Computed values

SrFe2AsP (space group I4mm) by DFT-r2SCAN -> plasma energy 1.22 eV, root-mean-square Fermi velocity 3.34 ×10⁵ m/s, ρλ 115 ×10⁻¹⁶ Ω m², minimum plasma frequency 1.18 eV, plasma frequency along the direction where it is highest 1.29 eV, figure of merit ρλ along the optimal transport axis 114 ×10⁻¹⁶ Ω m²
Ga2Ti7O6 (space group C2/m) by DFT-r2SCAN -> plasma energy 1.91 eV, root-mean-square Fermi velocity 2.24 ×10⁵ m/s, ρλ 32.1 ×10⁻¹⁶ Ω m², minimum plasma frequency 1.03 eV, plasma frequency along the direction where it is highest 2.48 eV, figure of merit ρλ along the optimal transport axis 19.0 ×10⁻¹⁶ Ω m²
tetragonal WV2Nb (space group P4/mmm) by DFT-r2SCAN -> plasma energy 6.10 eV, root-mean-square Fermi velocity 4.30 ×10⁵ m/s, ρλ 6.12 ×10⁻¹⁶ Ω m², minimum plasma frequency 4.93 eV, plasma frequency along the direction where it is highest 6.60 eV, figure of merit ρλ along the optimal transport axis 5.13 ×10⁻¹⁶ Ω m²
MoRh4 (space group I4/m) by DFT-r2SCAN -> plasma energy 5.39 eV, root-mean-square Fermi velocity 3.77 ×10⁵ m/s, ρλ 7.23 ×10⁻¹⁶ Ω m², minimum plasma frequency 5.20 eV, plasma frequency along the direction where it is highest 5.48 eV, figure of merit ρλ along the optimal transport axis 7.17 ×10⁻¹⁶ Ω m²
Y10Al3Sb3 (space group P-62m) by DFT-r2SCAN -> plasma energy 1.63 eV, root-mean-square Fermi velocity 2.29 ×10⁵ m/s, ρλ 46.0 ×10⁻¹⁶ Ω m², minimum plasma frequency 1.37 eV, plasma frequency along the direction where it is highest 1.74 eV, figure of merit ρλ along the optimal transport axis 41.7 ×10⁻¹⁶ Ω m²
orthorhombic Rh5Zr2Si3 (space group Cmc21) by DFT-r2SCAN -> plasma energy 1.68 eV, root-mean-square Fermi velocity 1.89 ×10⁵ m/s, ρλ 35.6 ×10⁻¹⁶ Ω m², minimum plasma frequency 0.99 eV, plasma frequency along the direction where it is highest 2.03 eV, figure of merit ρλ along the optimal transport axis 26.8 ×10⁻¹⁶ Ω m²
trigonal YbCdO2H2Br2 (space group P3m1) by r2SCAN+rVV10 -> plasma energy 0.96 eV, root-mean-square Fermi velocity 1.08 ×10⁵ m/s, ρλ 137 ×10⁻¹⁶ Ω m², minimum plasma frequency 0.29 eV, plasma frequency along the direction where it is highest 1.16 eV, figure of merit ρλ along the optimal transport axis 97.7 ×10⁻¹⁶ Ω m²
CaYPt4Si4 (space group P4mm) by DFT-r2SCAN -> plasma energy 4.72 eV, root-mean-square Fermi velocity 5.90 ×10⁵ m/s, ρλ 13.5 ×10⁻¹⁶ Ω m², minimum plasma frequency 2.30 eV, plasma frequency along the direction where it is highest 5.55 eV, figure of merit ρλ along the optimal transport axis 9.75 ×10⁻¹⁶ Ω m²
Y3RhPd2In3 (space group P-62m) by DFT-r2SCAN -> plasma energy 3.76 eV, root-mean-square Fermi velocity 3.78 ×10⁵ m/s, ρλ 15.4 ×10⁻¹⁶ Ω m², minimum plasma frequency 3.58 eV, plasma frequency along the direction where it is highest 4.09 eV, figure of merit ρλ along the optimal transport axis 11.6 ×10⁻¹⁶ Ω m²
orthorhombic TaHfC (space group Pnma) by DFT-r2SCAN -> plasma energy 3.84 eV, root-mean-square Fermi velocity 4.23 ×10⁵ m/s, ρλ 15.0 ×10⁻¹⁶ Ω m², minimum plasma frequency 2.87 eV, plasma frequency along the direction where it is highest 5.16 eV, figure of merit ρλ along the optimal transport axis 8.92 ×10⁻¹⁶ Ω m²
monoclinic PaYCs2S4 (space group P2/m) by r2SCAN+rVV10 -> plasma energy 0.84 eV, root-mean-square Fermi velocity 1.15 ×10⁵ m/s, ρλ 113 ×10⁻¹⁶ Ω m², minimum plasma frequency 0.44 eV, plasma frequency along the direction where it is highest 1.08 eV, figure of merit ρλ along the optimal transport axis 75.6 ×10⁻¹⁶ Ω m²
orthorhombic SnCa (space group Cmcm) by DFT-r2SCAN -> plasma energy 2.36 eV, root-mean-square Fermi velocity 4.02 ×10⁵ m/s, ρλ 38.4 ×10⁻¹⁶ Ω m², minimum plasma frequency 1.93 eV, plasma frequency along the direction where it is highest 2.83 eV, figure of merit ρλ along the optimal transport axis 30.4 ×10⁻¹⁶ Ω m²
tetragonal Ag4Ca (space group I4/m) by DFT-r2SCAN -> plasma energy 6.22 eV, root-mean-square Fermi velocity 9.27 ×10⁵ m/s, ρλ 12.2 ×10⁻¹⁶ Ω m², minimum plasma frequency 6.13 eV, plasma frequency along the direction where it is highest 6.26 eV, figure of merit ρλ along the optimal transport axis 12.0 ×10⁻¹⁶ Ω m²
orthorhombic Ba2SiAsP (space group Pmmn) by r2SCAN+rVV10 -> plasma energy 2.90 eV, root-mean-square Fermi velocity 6.63 ×10⁵ m/s, ρλ 42.5 ×10⁻¹⁶ Ω m², minimum plasma frequency 0.65 eV, plasma frequency along the direction where it is highest 4.63 eV, figure of merit ρλ along the optimal transport axis 18.1 ×10⁻¹⁶ Ω m²
Hf3TiN4 (space group R-3m) by DFT-r2SCAN -> plasma energy 7.00 eV, root-mean-square Fermi velocity 8.03 ×10⁵ m/s, ρλ 8.46 ×10⁻¹⁶ Ω m², minimum plasma frequency 6.59 eV, plasma frequency along the direction where it is highest 7.19 eV, figure of merit ρλ along the optimal transport axis 7.94 ×10⁻¹⁶ Ω m²
Ce4CNH2 (space group P2/m) by DFT-r2SCAN -> plasma energy 1.07 eV, root-mean-square Fermi velocity 0.88 ×10⁵ m/s, ρλ 43.8 ×10⁻¹⁶ Ω m², minimum plasma frequency 0.66 eV, plasma frequency along the direction where it is highest 1.24 eV, figure of merit ρλ along the optimal transport axis 34.7 ×10⁻¹⁶ Ω m²